Task: estimate the r2SCAN meta-GGA result for SrCaIn4O8 (No. 160).
Answer: bulk-to-shear modulus ratio 3.70, longitudinal elastic wave velocity (vl) 5.48 km/s, shear sound velocity 2.44 km/s, Debye sound velocity vD 2.76 km/s, Debye temperature 335 K and theoretical minimum κL 0.96 W/(m·K)

Task: estimate the r2SCAN meta-GGA result for La4Ge2As (No. 122) (remark: metallic, and in good metals electrons carry most of the heat).
Answer: bulk-to-shear modulus ratio 1.95, longitudinal elastic wave velocity (vl) 3.86 km/s, shear sound velocity 2.13 km/s, Debye sound velocity vD 2.37 km/s, Debye temperature 230 K and theoretical minimum κL 0.48 W/(m·K)

Q: What does r2SCAN+U give for Ruddlesden-Popper dicalcium manganate (No. 142)?
A: The bulk-to-shear modulus ratio is 1.85, the longitudinal elastic wave velocity (vl) is 8.10 km/s, the shear sound velocity is 4.54 km/s, the Debye sound velocity vD is 5.06 km/s, the Debye temperature is 666 K and the theoretical minimum κL is 1.9 W/(m·K).

Task: estimate the r2SCAN+U result for MnO(OH) (Pnma).
Answer: bulk-to-shear modulus ratio 1.66, longitudinal elastic wave velocity (vl) 6.49 km/s, shear sound velocity 3.75 km/s, Debye sound velocity vD 4.16 km/s, Debye temperature 599 K and theoretical minimum κL 1.8 W/(m·K)

Q: What does r2SCAN meta-GGA give for Sc4GeP2 (No. 63) (remark: metallic, and in good metals electrons carry most of the heat)?
A: The bulk-to-shear modulus ratio is 1.83, the longitudinal elastic wave velocity (vl) is 6.49 km/s, the shear sound velocity is 3.65 km/s, the Debye sound velocity vD is 4.06 km/s, the Debye temperature is 443 K and the theoretical minimum κL is 1.0 W/(m·K).

Q: What does r2SCAN meta-GGA give for AgCuSe (C2/m) (remark: metallic, and in good metals electrons carry most of the heat)?
A: The bulk-to-shear modulus ratio is 2.13, the longitudinal elastic wave velocity (vl) is 2.75 km/s, the shear sound velocity is 1.48 km/s, the Debye sound velocity vD is 1.65 km/s, the Debye temperature is 181 K and the theoretical minimum κL is 0.43 W/(m·K).

Q: What does r2SCAN meta-GGA give for BaMg4Ga2 (Cmmm) (remark: metallic, and in good metals electrons carry most of the heat)?
A: The bulk-to-shear modulus ratio is 1.42, the longitudinal elastic wave velocity (vl) is 4.67 km/s, the shear sound velocity is 2.81 km/s, the Debye sound velocity vD is 3.11 km/s, the Debye temperature is 317 K and the theoretical minimum κL is 0.67 W/(m·K).

Q: What does r2SCAN meta-GGA give for SrZn4Si2 (No. 65) (remark: metallic, and in good metals electrons carry most of the heat)?
A: The bulk-to-shear modulus ratio is 1.85, the longitudinal elastic wave velocity (vl) is 4.81 km/s, the shear sound velocity is 2.70 km/s, the Debye sound velocity vD is 3.00 km/s, the Debye temperature is 343 K and the theoretical minimum κL is 0.84 W/(m·K).

Q: What does r2SCAN meta-GGA give for Sr2Pd4ZnGe3 (No. 115) (remark: metallic, and in good metals electrons carry most of the heat)?
A: The bulk-to-shear modulus ratio is 3.63, the longitudinal elastic wave velocity (vl) is 4.13 km/s, the shear sound velocity is 1.85 km/s, the Debye sound velocity vD is 2.09 km/s, the Debye temperature is 230 K and the theoretical minimum κL is 0.60 W/(m·K).

Task: estimate the r2SCAN meta-GGA result for BaZn3(BO3)2F2 (No. 147).
Answer: bulk-to-shear modulus ratio 1.99, longitudinal elastic wave velocity (vl) 5.55 km/s, shear sound velocity 3.04 km/s, Debye sound velocity vD 3.39 km/s, Debye temperature 449 K and theoretical minimum κL 1.3 W/(m·K)

Q: What does r2SCAN meta-GGA give for Ni2ZnB (No. 12) (remark: metallic, and in good metals electrons carry most of the heat)?
A: The bulk-to-shear modulus ratio is 2.57, the longitudinal elastic wave velocity (vl) is 6.00 km/s, the shear sound velocity is 3.04 km/s, the Debye sound velocity vD is 3.40 km/s, the Debye temperature is 472 K and the theoretical minimum κL is 1.5 W/(m·K).

Task: estimate the r2SCAN meta-GGA result for TbPtSi (No. 62) (remark: metallic, and in good metals electrons carry most of the heat).
Answer: bulk-to-shear modulus ratio 2.07, longitudinal elastic wave velocity (vl) 4.50 km/s, shear sound velocity 2.44 km/s, Debye sound velocity vD 2.72 km/s, Debye temperature 305 K and theoretical minimum κL 0.74 W/(m·K)

Q: What does r2SCAN meta-GGA give for Ba2Mg2As2O (No. 12)?
A: The bulk-to-shear modulus ratio is 1.52, the longitudinal elastic wave velocity (vl) is 4.50 km/s, the shear sound velocity is 2.66 km/s, the Debye sound velocity vD is 2.95 km/s, the Debye temperature is 303 K and the theoretical minimum κL is 0.65 W/(m·K).

Q: What does r2SCAN meta-GGA give for YRhGa3 (No. 221) (remark: metallic, and in good metals electrons carry most of the heat)?
A: The bulk-to-shear modulus ratio is 1.95, the longitudinal elastic wave velocity (vl) is 5.03 km/s, the shear sound velocity is 2.77 km/s, the Debye sound velocity vD is 3.09 km/s, the Debye temperature is 355 K and the theoretical minimum κL is 0.88 W/(m·K).

Q: What does r2SCAN meta-GGA give for MgSc2SnO6 (No. 146)?
A: The bulk-to-shear modulus ratio is 2.05, the longitudinal elastic wave velocity (vl) is 7.72 km/s, the shear sound velocity is 4.20 km/s, the Debye sound velocity vD is 4.68 km/s, the Debye temperature is 618 K and the theoretical minimum κL is 1.8 W/(m·K).

Q: What does r2SCAN+rVV10 give for HgTe (F-43m)?
A: The bulk-to-shear modulus ratio is 3.26, the longitudinal elastic wave velocity (vl) is 2.79 km/s, the shear sound velocity is 1.30 km/s, the Debye sound velocity vD is 1.46 km/s, the Debye temperature is 134 K and the theoretical minimum κL is 0.28 W/(m·K).
When it is measured, the longitudinal speed of sound is 2.76 km/s (298 K) and the Debye temperature is 142 K (sphalerite, 0 K).